{"formula": "CaZn(CO3)2", "sg": "P-4", "xc": "PBE0", "formation energy per atom [eV atom⁻¹]": -1.88}
{"formula": "PdRuSi2Te2(100)", "sg": "P21/c, No. 14", "case": "slab: large", "xc": "the study of adsorption in HSE06+D4 (starting from r²SCAN+rVV10's structures)", "CO adsorption energy (HSE06+D4) [eV]": -0.69}
{"formula": "TbIr3B2", "sg": "P6/mmm", "xc": "r²SCAN", "modulus of elasticity in shear [GPa]": 135, "Young's modulus of elasticity [GPa]": 346}
{"formula": "Cu3Cd2Zn2Al3Te8Se2", "sg": "C2, No. 5", "xc": "r²SCAN", "cell volume per atom [A^3/atom]": 27.8}
{"formula": "Cu2InAlSeS3", "sg": "P1, No. 1", "xc": "r²SCAN", "formation energy per atom [eV atom⁻¹]": -0.77}
{"formula": "CaMnO2", "sg": "R-3m", "xc": "r²SCAN", "calculated E_g^dir [eV]": 2.59}
{"formula": "MgZnBe2Se3S", "sg": "Pm, No. 6", "xc": "HSE06 with spin-orbit coupling where it matters, averaged at 300 K, over all directions", "direction-averaged hole mass from HSE06 [mₑ]": 0.54}
{"formula": "Cu2WMoO8", "sg": "P-1, No. 2", "xc": "GGA-PBEsol", "largest atom-resolved magnetic moment [Bohr magnetons]": 0.52, "saturation magnetic polarisation J_s [T]": 0.00, "E(lowest non-FM order) − E(FM) [meV per magnetic atom]": -61}
{"formula": "Mn3AlC(100)", "sg": "Pm-3m, No. 221", "xc": "RPBE", "E_ad of H using RPBE [eV]": -0.28}
{"formula": "Sc6GeTe5", "sg": "C2/m", "xc": "r²SCAN", "formation energy per atom [eV atom⁻¹]": -1.29}
{"formula": "B2AsP", "sg": "Pmc21, No. 26", "xc": "r²SCAN", "formation energy per atom [eV atom⁻¹]": -0.27}
{"formula": "ScGaS3(010)", "sg": "Cmc21, No. 36", "xc": "r²SCAN+rVV10", "γ_surf [J/m²]": 0.14}
{"formula": "Ca2HfTiO6", "sg": "R-3, No. 148", "case": "antimony substitutional on titanium", "xc": "the study of a defect in HSE06 (with r²SCAN's lattice and size correction)", "defect acceptor charge transition level (CTL) relative to E_V from the HSE06 hybrid functional [eV]": 4.08, "HSE06 energy separation between the deepest defect level and the nearest band edge [eV]": 1.29, "Sb donor level below the conduction band minimum (HSE06) [eV]": 1.29}
{"formula": "Ba2SnSiAs4", "sg": "C2/c, No. 15", "xc": "r²SCAN", "mass per unit volume [g/cc]": 5.04, "decomposition energy ΔE_d (compound minus competing phases) [meV per atom]": 5, "cohesive energy per atom [eV atom⁻¹]": 3.73}
{"formula": "TiMoC2", "sg": "R-3m, No. 166", "xc": "GGA-PBEsol", "modulus of elasticity in shear [GPa]": 201, "Young's modulus of elasticity [GPa]": 499}
{"formula": "ε-bismuth(III) oxide", "measured": "Bi2O3 (α, monoclinic, P21/c): band gap = 2.8 eV", "xc": "HSE06", "calculated electronic band gap [eV]": 3.27}
{"formula": "ZrZn3", "sg": "Fm-3m, No. 225", "xc": "r²SCAN", "cell volume per atom [A^3/atom]": 15.9}
{"formula": "K16Mo7O29", "sg": "Pm, No. 6", "xc": "r²SCAN", "incompressibility [GPa]": 24}
{"formula": "V3W13SnSb", "sg": "I4mm, No. 107", "xc": "r²SCAN", "incompressibility [GPa]": 195}
{"formula": "HgBe7Te8", "sg": "F-43m, No. 216", "xc": "r²SCAN+rVV10", "net magnetization [Bohr magnetons per atom]": 0.00}
{"formula": "HfTaNbC3", "sg": "P3m1", "xc": "r²SCAN", "modulus of elasticity in shear [GPa]": 219, "Young's modulus of elasticity [GPa]": 528}
{"formula": "ZnTaN2", "sg": "R3m, No. 160", "xc": "r²SCAN", "remark": "the magnetic order is undecided", "largest atom-resolved magnetic moment [Bohr magnetons]": 0.23, "saturation magnetic polarisation J_s [T]": 0.18, "magnitude of the spin polarization at the Fermi level [%]": 69, "E(lowest non-FM order) − E(FM) [meV per magnetic atom]": 4.6}
{"formula": "MgInAlAs2Te", "sg": "P63mc, No. 186", "xc": "r²SCAN+rVV10", "mass per unit volume [g/cc]": 4.45, "decomposition energy ΔE_d (compound minus competing phases) [meV per atom]": 71, "cohesive energy per atom [eV atom⁻¹]": 3.40}
{"formula": "HfV2Ga4(001)", "sg": "I4/mmm, No. 139", "xc": "r²SCAN", "γ_surf [J/m²]": 1.78}
{"formula": "NiSi4B28As30", "sg": "Cm, No. 8", "xc": "r²SCAN", "mass per unit volume [g/cc]": 5.08, "cohesive energy per atom [eV atom⁻¹]": 4.56}
{"formula": "CaNi4Zn8", "sg": "I4/mmm", "xc": "r²SCAN", "formation energy per atom [eV atom⁻¹]": -0.27}
{"formula": "Mg2HfTiPd4Cd2", "sg": "C2/m", "xc": "r²SCAN", "net magnetization [Bohr magnetons per atom]": 0.00}
{"formula": "Mg6Ge9N16", "sg": "P1, No. 1", "xc": "r²SCANh", "calculated electronic band gap [eV]": 2.95}
{"formula": "Pr2SeS2", "sg": "Pnma, No. 62", "xc": "the study of doping limits (r²SCAN, against HSE06's band edges)", "n-type doping limit below the CBM [eV]": -1.63, "p-type Fermi level limit above E_v [eV]": 0.06}
{"formula": "Sr2CeZrO6", "sg": "R3, No. 146", "xc": "HSE06", "calculated electronic band gap [eV]": 4.27}
{"formula": "Ca3InO(100)", "sg": "Pm-3m, No. 221", "xc": "r²SCAN", "γ_surf [J/m²]": 0.79}
{"formula": "Ag14CuIn6Ga7O28", "sg": "P-3, No. 147", "xc": "r²SCANh", "formation energy per atom [eV atom⁻¹]": -1.23}